Calculated properties

amorphous InGaZnO4 generated with a cooling rate of 270 K/ps, Ga atom (bonded to 4 O at 1.77 to 1.89 Å), defect-free, quenched sample 3 by r2SCAN with semicore states (remark: such values missed their lab check; a learned potential made the glass) => ⁷¹Ga quadrupole coupling C_Q (eQV_zz/h) -26.1 MHz
reaction Ta((CH3)3CN)(N(CH3)2)2(NH2)* + H* → Ta((CH3)3CN)(N(CH3)2)(NH2)* + HN(CH3)2* on N-terminated ε-TaN(10-11) by optB88-vdW//rev-vdW-DF2 (remark: the same calculation in rev-vdW-DF2 missed its lab check; a lower minimum lies just before the saddle) => activation barrier from reactants adsorbed at infinite separation 1.49 eV
bare Pt(111) surface, reaction SiMe3(NMe2) → C5H14NSi* + H* (by C-H scission; SiMe3(NMe2) = (dimethylamino)trimethylsilane), 1.07 nm² cell by rev-vdW-DF2//r2SCAN+rVV10 (remark: not checked against measurements; its electronic state is in doubt) => energy change of reaction from isolated reactants to adsorbed products -1.43 eV
wurtzite aluminium nitride, antisite Al on the N sublattice, charge -1, spin 1/2, about Cs symmetry, nucleus: Al with 4 N at 1.86 to 1.90 Å, 4.84 Å from the atom with the most spin, mean of 2 alike by PBEsol on HSE06 geometries (remark: rough, as it's sensitive to the k-mesh; the isotropic part lacks core polarization) => isotropic hyperfine parameter a for ²⁷Al 12.0 MHz, ²⁷Al anisotropic hyperfine constant b (A∥ = a + 2b) 1.83 MHz
gas-phase dissociative electron attachment e⁻ + CuCl(NCMe) → Cu(NCMe)⁻ (as loosely held pieces) + Cl, NCMe: acetonitrile by CCSD(T)//ωB97X-D3(BJ) (remark: not checked against measurements) => 0 K thermochemical limit for the reaction 3.95 eV
additional copper atom in the amorphous Y2Si2O7 matrix, charge 0, mean over cells' lowest sites by r2SCAN (remark: a learned potential made the glass) => Cu Bader charge 0.12 e, total spin magnetic moment 1 μ_B
Si0.5Ge0.5(100), with OH on each dimer's Si and H on its Ge, on alternate sides of the row, reaction Ge-H* + SiMe3(NMe2) → Ge-SiMe3* + HNMe2 (SiMe3(NMe2) = (dimethylamino)trimethylsilane), 1.22 nm² cell, gas at 10 Pa by transition-state theory on HSE06-D3(BJ)//r2SCAN+rVV10 (remark: r2SCAN+rVV10 missed its lab check on sticking probabilities; one random arrangement of the alloy; with estimated vibrations) => common logarithm of the net per-site reaction rate in s⁻¹ at 150 °C, competition from other reactions ignored -6.6, common logarithm of the net per-site reaction rate in s⁻¹ at 250 °C, competition from other reactions ignored -5.8, common logarithm of the net per-site reaction rate in s⁻¹ at 350 °C, competition from other reactions ignored -5.2, common logarithm of the net per-site reaction rate in s⁻¹ at 450 °C, competition from other reactions ignored -4.8
reaction CHOH* → CH* + OH* on Ir(111) precovered with 7.8 CH per nm², 1.03 nm² cell by rev-vdW-DF2 (remark: this method missed its lab check on clean surfaces' barriers) => activation energy from the adsorbed reactant 0.73 eV, reverse activation barrier from the separately adsorbed products 0.73 eV, transition-state energy relative to that on the clean surface, both referenced to the gas phase 0.48 eV
oxygen vacancy in amorphous indium–gallium–zinc oxide (In:Ga:Zn atomic ratio 2:1:2), 161-atom sample no. 3, Fermi level at the conduction band minimum, against ½O2 by r2SCAN (remark: a learned potential made the glass; not checked against measurements) => sum of the lowest formation energy and the long-range migration barrier, charge +2 3.07 eV
Cl transfer from adsorbed SiClF to the Si/Ti-terminated C54-TiSi2(131) surface (unit cell with a < b < c) to give SiF* and Cl* by harmonic transition-state theory on RPBE//rev-vdW-DF2 (remark: no saddle was found on the path) => log10 kf(200 °C) in s⁻¹ 13.0, log10 kf(300 °C) in s⁻¹ 13.1, log10 kf(400 °C) in s⁻¹ 13.1, log10 of the backward rate constant in site⁻¹ s⁻¹ at 300 °C and unit coverages 7.8
GaAs (gallium monoarsenide) (space group F-43m), substitutional S on the As site at the Ga-core 30° Shockley partial, Burgers vector 1/6⟨112⟩, line along ⟨110⟩, glide plane (111), core structure: glide set, with its core atoms paired along the line, one defect per 16.0 Å of line by r2SCAN (remark: this method missed its lab check in Si; includes the potential of a charged line, which depends on the cell) => dislocation binding energy of the defect with charge +1, positive if attractive 0.45 eV
Si(100)-(2×1), with one H on each dimer atom, band of the rock of CH3 bonded to Al (the 2nd highest in wavenumber of 3 such; 2 modes per cell) at the reacting site after the step Si-H* + AlMe3 → Si-AlMe2* + CH4, 1.2 nm² cell by r2SCAN+rVV10 (remark: the product may have lower forms) => lower end of the band's harmonic frequency range 610 cm⁻¹, harmonic frequency ω of the band's highest-frequency mode 640 cm⁻¹
thermal ALD of Ru on Ru(0001) using Ru3(CO)12 and (CH3)2NNH2, doses: 10 Pa for 2 s then 100 Pa for 10 s, with 5 s purges by a mean-field microkinetic model on r2SCAN+rVV10//rev-vdW-DF2 (worse than guessing on published processes) (remark: this model missed its lab check; the model has no sink for the precursor's carbon, so any that stays limits growth; no growth of Ru, with solid C favoured; that may be false, as this functional puts deposition too far uphill; not yet steady) => net growth per cycle (GPC) of Ru at 100 °C 0.14 atoms/nm²
monoclinic gallium sesquioxide, As dopant on a Ga site, octahedral Ga site, charge +2, no free-carrier scattering, 1e20 defects/cm³ by HSE06 (partly with r2SCAN force constants) + T-matrix and Boltzmann transport (remark: the same calculation in r2SCAN missed its lab check on dopants that give free carriers; the defect's scattering is probably a little low; the longest shear waves are probably too slow) => avg. phonon-defect scattering rate (ΔIFC only, f = 1 THz) 0.14 ns⁻¹
a-SiO2 with a surface OH coverage of 4.1 per nm², reaction O-[C5H15N2Si]* + MoO2Cl2 → O-MoOCl2(O[C5H15N2Si])* at a full inhibitor layer of tris(dimethylamino)(methyl)silane (bound by SiMe(NMe2)3 + H* → SiC5H15N2* + C2H7N; 1.4 per nm²), 1.45 nm² cell by r2SCAN+rVV10 (remark: an unconfirmed saddle; one patch of a glass that a learned potential made; other bonds change too; the slab has a lower form) => TS Si···O distance, shorter reacting contact 1.68 Å, longer forming-or-breaking Si-O distance at the TS 2.13 Å, reacting Mo···O separation at the transition state 2.60 Å
InF3(01-12), reaction In(HCOO)* + F* + HCOOH(g) → In(HCOO)2* + HF(g) at a top In atom (originally bonded to 6 F), 1.17 nm² cell by r2SCAN+rVV10 (remark: not checked against measurements; a state may be metastable) => reaction energy of ligand uptake -0.17 eV